Within r²SCAN, NbSc₂O₅ (Cmcm, #63) (remark: the magnetic order is undecided) is found to have a net magnetic moment μ of 0.0 μ_B/atom. Within r²SCAN+rVV10, FeMnMgS₃ (R3m, #160) is found to have a ρ_calc of 3.86 g cm⁻³ and a crystal binding energy relative to isolated atoms of 4.30 eV/atom. Within r²SCAN, NiBaTe₃ (P2₁/m, #11) is found to have a ρ_calc of 6.01 g cm⁻³, an energy relative to competing phases of 82 meV atom⁻¹, a crystal binding energy relative to isolated atoms of 3.60 eV/atom and a DOS at EF of 0.35 per eV per atom. Within r²SCAN, Ga₃Co₄Fe (1 0 4) (P4/mmm, #123) is found to have an E_surf of 1.9 J/m². Hf₂CoSe₆ (R3̄m, #166) was studied in r²SCAN+rVV10, where its net magnetic moment μ equals 0.0 μ_B/atom. Within r²SCAN, Zn₄NiY (Cmcm, #63) is found to have a ρ_calc of 6.92 g cm⁻³, a crystal binding energy relative to isolated atoms of 2.74 eV/atom and a DOS at EF of 0.576 per eV per atom. Within r²SCAN+rVV10, Zr2I3Br (Pmn21) is found to have an average volume per atom of 31 Å³ per atom. V₃TiC₄ (R3̄m, #166) was studied in r²SCAN, where its net magnetic moment μ equals 0.0 μ_B/atom.